First-principles data

r2SCAN molecular dynamics gives the recoil ejection of AlF3 from the surface of fluorinated α-Al2O3(1-102), with 8.2 terminal F and 8.2 bridging F per nm² (kick along the outward normal to the group AlF3 as a whole with ligands that it shared with its neighbours, which has 3 Al-O and 4 F-Al bonds to the surface and whose Al lies 1.57 Å below the highest atom, 1.22 nm² cell at 0 K) (remark: not checked against measurements; may be off, as the trajectory didn't conserve energy well) an estimated residual outward kinetic energy of AlF₃ after escape, for a recoil energy of 9.952 eV of 0.22 eV.